10^19.6 cm⁻³ Ga-doped silicon grown at a temperature of 1200 °C was studied in our DFT code (r2SCAN), where its log10 of the holes per cm³ equals 19.60, its log10 of the solubility per cm³ equals 20.51 and its supersaturation equals -0.433 eV.
Within our DFT code (r2SCAN), CuAlO2, doped with 10^20.6 cm⁻³ Mg, grown at 1070 °C with anion share 0.7 and copper share 1 and 10^0 bar of hydrogen, annealed at 600 °C (remark: hydrogen from H2 or its compound with the anion, whichever gives it the lower chemical potential) is found to have a log10 of the holes per cm³ of 19.36, a log10 of the compensating charge per cm³ of 13.78 and a supersaturation of -0.645 eV.
Within VASP (PBEsol), aluminum-doped 4H-SiC with a doping concentration of 10^18.3 cm⁻³, grown at 1900 °C, an anion share of 1 and a hydrogen pressure of 10^−1 bar (remark: hydrogen from H2 or its compound with the anion, whichever gives it the lower chemical potential) is found to have a log10 of the holes per cm³ of 17.67, an acceptor level of 0.160 eV, a log10 of the compensating charge per cm³ of 13.97 and a supersaturation of -1.39 eV.
Cd-doped GaSe (10^18.1 cm⁻³) grown at 900 °C with an anion share of 0.94 was studied in our DFT code (r2SCAN), where its log10 of the holes per cm³ equals 17.55, its log10 of the compensating charge per cm³ equals 14.56 and its supersaturation equals -0.00944 eV.
10^20.15 cm⁻³ Ga-doped germanium grown at a temperature of 780 °C was studied in VASP (PBEsol with hybrid band edges), where its log10 of the holes per cm³ equals 20.15, its acceptor level equals 0.00817 eV, its log10 of the compensating charge per cm³ equals 13.4, its log10 of the solubility per cm³ equals 20.57 and its supersaturation equals -0.280 eV.
Within VASP (PBEsol with hybrid band edges), SnSe doped to 10^18.5 cm⁻³ with sodium, grown at 300 °C in 10^−2 bar of hydrogen with the anion chemical potential a fraction 1 of the way from the anion-poor to the anion-rich limit, and subsequently annealed at 250 °C is found to have a log10 of the holes per cm³ of 18.51, a log10 of the solubility per cm³ of 19.42 and a supersaturation of -0.217 eV.
Within VASP (PBEsol), Be-doped GaAs (10^19.8 cm⁻³) grown at 900 °C with an anion share of 0.5 is found to have a log10 of the holes per cm³ of 19.80, a log10 of the compensating charge per cm³ of 14.69 and a supersaturation of -0.573 eV.
GaP–GaAs mixed crystal with 35% GaAs and Zn impurities at a density of 10^16 cm⁻³ (growth conditions: 850 °C, anion share 0.45) was studied in our DFT code (r2SCAN), where its log10 of the holes per cm³ equals 16.00, its acceptor level equals 0.0358 eV and its supersaturation equals -1.53 eV.
Sb-doped MoTe2 (10^20.1 cm⁻³) grown at 800 °C with an anion share of 0 was studied in VASP (PBEsol with hybrid band edges), where its log10 of the holes per cm³ equals 18.62 and its supersaturation equals 0.149 eV.
GaAs incorporating 30% AlAs and 10^19.65 zinc atoms per cm³, grown at 900 °C with anion share 0.6 under a hydrogen pressure of 10^−1 bar and subsequently heat-treated at 400 °C was studied in VASP (PBEsol with hybrid band edges), where its log10 of the holes per cm³ equals 19.62, its log10 of the compensating charge per cm³ equals 18.15, its log10 of the solubility per cm³ equals 20.02 and its supersaturation equals -0.119 eV.
SiC (polytype 4H, dopant Ga, dopant concentration 10^18.3/cm³, growth temp. 1800 °C, anion share 1) was studied in our DFT code (r2SCAN), where its log10 of the holes per cm³ equals 17.50, its acceptor level equals 0.183 eV and its log10 of the compensating charge per cm³ equals 12.09.
Within HSE (33% exact exchange) defect energies in mass action, GaSb with 40% AlSb, doped with 10^18.9 cm⁻³ Zn, grown at 440 °C with anion share 0.5 and 10^−3 bar of hydrogen, annealed at 350 °C is found to have a log10 of the holes per cm³ of 18.90, a log10 of the solubility per cm³ of 19.97 and a supersaturation of -0.350 eV.
Within VASP (PBEsol), Zn-doped GaSb (10^19 cm⁻³) grown at 450 °C with an anion share of 1 is found to have a log10 of the holes per cm³ of 19.04 and a supersaturation of -0.735 eV.
GaAs doped to 10^17.3 cm⁻³ with magnesium, grown at 770 °C in 10^−4 bar of hydrogen with the anion chemical potential a fraction 0.37 of the way from the anion-poor to the anion-rich limit, and subsequently annealed at 600 °C was studied in HSE (33% exact exchange) defect energies in mass action, where its log10 of the holes per cm³ equals 17.27 and its supersaturation equals -0.516 eV.
WS2–WSe2 mixed crystal with 12% WSe2 and Nb impurities at a density of 10^20.6 cm⁻³ (growth conditions: 1000 °C, anion share 0.75) was studied in our DFT code (r2SCAN), where its log10 of the holes per cm³ equals 20.60, its acceptor level equals 0.106 eV and its supersaturation equals -0.153 eV.
Within VASP (PBEsol), Li-doped ZnSe (10^16 cm⁻³) grown at 650 °C with an anion share of 1 is found to have a log10 of the holes per cm³ of 17.04, a log10 of the compensating charge per cm³ of 13.1 and a supersaturation of -1.09 eV.
Within VASP (PBEsol), GaSb doped to 10^19.2 cm⁻³ with beryllium, grown at 500 °C in 10^−1 bar of hydrogen with the anion chemical potential a fraction 0.8 of the way from the anion-poor to the anion-rich limit, and subsequently annealed at 400 °C is found to have a log10 of the holes per cm³ of 19.24, an acceptor level of 0.0100 eV, a log10 of the solubility per cm³ of 20.32 and a supersaturation of -0.441 eV.
ZnSe alloyed with 48% ZnS, co-doped with 10^16.12 cm⁻³ Li and 10^16 cm⁻³ Cl and grown at 720 °C with an anion share of 1 was studied in VASP (PBEsol), where its log10 of the holes per cm³ equals 16.67, its log10 of the solubility per cm³ equals 20.05 and its supersaturation equals -0.187 eV.
cadmium-doped InSe containing 10 mol% GaSe, with a dopant concentration of 10^17.6 cm⁻³, after growth in 10^0 bar of hydrogen at 650 °C and anion share 0.9 was studied in our DFT code (r2SCAN), where its log10 of the holes per cm³ equals 17.43, its log10 of the solubility per cm³ equals 17.80 and its supersaturation equals -0.0468 eV.
Within VASP (PBEsol with hybrid band edges), GaAs, doped with 10^17.4 cm⁻³ Zn, grown at 600 °C with anion share 0.38 and 10^−1 bar of hydrogen, annealed at 400 °C is found to have a log10 of the holes per cm³ of 17.36 and a supersaturation of -0.643 eV.
Nb-doped WS2 (10^17.6 cm⁻³) grown at 1100 °C with an anion share of 0.6 was studied in VASP (PBEsol with hybrid band edges), where its log10 of the holes per cm³ equals 16.70 and its supersaturation equals -1.40 eV.
ZnTe, doped with 10^16 cm⁻³ Na, grown at 850 °C with anion share 1 and 10^−1 bar of hydrogen, annealed at 500 °C was studied in VASP (PBEsol), where its log10 of the holes per cm³ equals 19.19, its acceptor level equals 0.0447 eV and its log10 of the compensating charge per cm³ equals 14.29.
Cd-doped GaSb (10^18.92 cm⁻³) grown at 400 °C with an anion share of 0.5 was studied in VASP (PBEsol with hybrid band edges), where its log10 of the holes per cm³ equals 18.92, its log10 of the compensating charge per cm³ equals 13.43 and its supersaturation equals -0.0644 eV.
Nb-doped WSe2 (10^20.65 cm⁻³) grown at 1100 °C with an anion share of 0.52 was studied in HSE06 defect energies with mass action, where its log10 of the holes per cm³ equals 20.65, its log10 of the solubility per cm³ equals 21.03 and its supersaturation equals -0.260 eV.
Li-doped CuI (10^15.1 cm⁻³) grown at 200 °C with an anion share of 1 was studied in HSE (33% exact exchange) defect energies in mass action, where its log10 of the holes per cm³ equals 20.66, its log10 of the solubility per cm³ equals 20.28 and its supersaturation equals -0.487 eV.
GaSb:Si,O ([Si] = 10^16.5 cm⁻³, [O] = 10^17.5 cm⁻³) grown at 700 °C with anion share 0.5 was studied in VASP (PBEsol), where its log10 of the holes per cm³ equals 19.55 and its supersaturation equals 0.982 eV.
Within VASP (PBEsol), BP doped to 10^18 cm⁻³ with beryllium, grown at 1100 °C in 10^−3 bar of hydrogen with the anion chemical potential a fraction 0 of the way from the anion-poor to the anion-rich limit, and subsequently annealed at 575 °C is found to have a log10 of the holes per cm³ of 17.83, an acceptor level of 0.0710 eV and a supersaturation of -0.577 eV.
Within our DFT code (r2SCAN), AlSb doped to 10^17.6 cm⁻³ with magnesium, grown at 540 °C in 10^−1 bar of hydrogen with the anion chemical potential a fraction 0.5 of the way from the anion-poor to the anion-rich limit, and subsequently annealed at 450 °C is found to have a log10 of the holes per cm³ of 17.53 and a supersaturation of -0.498 eV.
Be-doped CuGaSe2 (10^20.25 cm⁻³) grown at 950 °C with an anion share of 1 and a Cu share of 1 was studied in HSE (33% exact exchange) defect energies with mass action, where its log10 of the holes per cm³ equals 20.10, its log10 of the compensating charge per cm³ equals 19.51 and its supersaturation equals -0.0755 eV.
Within VASP (PBEsol with hybrid band edges), Be-doped BAs (10^17 cm⁻³) grown at 900 °C with an anion share of 0.5 is found to have a log10 of the holes per cm³ of 16.95, a log10 of the solubility per cm³ of 19.22 and a supersaturation of -0.944 eV.
Na-doped SnO (10^18.8 cm⁻³) grown at 500 °C with an anion share of 1 was studied in HSE (33% exact exchange) defect energies in mass action, where its log10 of the holes per cm³ equals 18.68, its log10 of the compensating charge per cm³ equals 13.19, its log10 of the solubility per cm³ equals 19.22 and its supersaturation equals -0.103 eV.
GaSb incorporating 40% AlSb and 10^19.35 germanium atoms per cm³, grown at 695 °C with anion share 0 under a hydrogen pressure of 10^−4 bar and subsequently heat-treated at 350 °C was studied in our DFT code (r2SCAN), where its log10 of the holes per cm³ equals 19.35, its log10 of the solubility per cm³ equals 20.58 and its supersaturation equals -0.614 eV.